Calculated properties

| Formula | Symmetry | Case | Method | Remark | Surface energy [J/m²] |
|---|---|---|---|---|---|
| Li₂UTe₃ (010) surface | C2/m | film 19.1 angstroms in thickness | PBEsol | - | 0.85 |
| PbCdOCl2 | P21/c | (010) surface, 18.1 Å film | r2SCAN | - | 0.22 |
| Au₃Ag₈ (100) surface | C2/m | film 8.7 angstroms in thickness | SevenNet-l3i5 (machine-learned potential) | - | 0.97 |
| Fe3Si | P63/mmc | (0001) surface, 6.1 Å film | rVV10 | - | 2.07 |
| InBiS₂ (010) surface | P2₁/m | film 11.1 angstroms in thickness | SG4 | doubtful: it includes the strain energy of another functional's geometry | 0.31 |
| Au5Ag2 | C2/c | (001) surface, 7.5 Å film | r²SCAN+SOC | doubtful: it includes the strain energy of another functional's geometry | 1.12 |
| Cs₂ReFBr₅ (100) surface | I4mm | film 11.2 angstroms in thickness | r2SCAN | not the ground state | 0.11 |
| HgZnS2 | Pna21 | (010) surface, 4.0 Å film | HISS | doubtful: it includes the strain energy of another functional's geometry | 0.26 |
| CsNiBr3 | P63/mmc | (11-20) surface, 7.4 Å film | HSE06 | - | 0.13 |
| RbNaO (100) surface | P4/nmm | film 8.1 angstroms in thickness | SCAN | doubtful: it includes the strain energy of another functional's geometry | 0.44 |
| Ta4InSe4S4 | F-43m | (001) surface, 5.2 Å film | PET-MAD-S 1.6 (machine-learned potential) | - | 0.32 |
| Y₄AgZn (110) surface | P4/mmm | film 10.0 angstroms in thickness | r2SCAN | - | 0.99 |
| Mg₂Cd₃STe₄ (112̄0) surface | R3m | film 4.5 angstroms in thickness | r2SCAN | - | 0.25 |
| K₂MgSnTe₄ (100) surface | I4̄2m | film 12.8 angstroms in thickness | PBEsol+D3(BJ) | doubtful: it includes the strain energy of another functional's geometry | 0.46 |
| Zr₃Ru₂NiGa₃ (101̄0) surface | P6̄2m | film 18.4 angstroms in thickness | PBEsol | - | 2.20 |
| Y₅CuGa₄ (110) surface | P4/mmm | film 7.4 angstroms in thickness | HSE06 | doubtful: it includes the strain energy of another functional's geometry | 1.10 |